| Crystal | Symmetry | Theory | Remark | Mixing energy relative to MgHg₂Te₃ and MgHg₂Se₃ in the Imm2 structure [meV atom⁻¹] |
|---|---|---|---|---|
| Mg₂Hg₄Te₃Se₃ | P1 | DFT (LDA) | doubtful: it includes the strain energy of another functional's geometry | 21.76 |